Y2Ga4ScAlN8 in Amm2 by HSE -> threshold energy for strong absorption (10 per micrometer) 4.060 eV, reflectance (589 nm) 17.77 %, 589 nm refractive index 2.458, optical extinction coefficient at a wavelength of 589 nm 0.000, 193 nm refractive index 2.719, optical extinction coefficient at a wavelength of 193 nm 1.642
CsNaPo in P4/nmm by Hartree-Fock -> threshold energy for strong absorption (10 per micrometer) 7.321 eV, reflectance (589 nm) 7.088 %, 589 nm refractive index 1.726, optical extinction coefficient at a wavelength of 589 nm 0.000, 193 nm refractive index 2.042, optical extinction coefficient at a wavelength of 193 nm 0.000
Sb2S3 in R-3c, at 1.5 GPa by HSEsol -> threshold energy for strong absorption (10 per micrometer) 2.226 eV, reflectance (589 nm) 38.56 %, 589 nm refractive index 4.273, optical extinction coefficient at a wavelength of 589 nm 0.126, 193 nm refractive index 1.267, optical extinction coefficient at a wavelength of 193 nm 2.504 [measured: Sb2S3 (amorphous) at ambient pressure: refractive index 3.148 (at 633 nm, ellipsometry)]
LaLuN₄O₂Ta₂ in #42 by GGA-PBEsol -> threshold energy for strong absorption (10 per micrometer) 1.643 eV, reflectance (589 nm) 35.23 %, 589 nm refractive index 3.688, optical extinction coefficient at a wavelength of 589 nm 0.893, 193 nm refractive index 2.251, optical extinction coefficient at a wavelength of 193 nm 1.393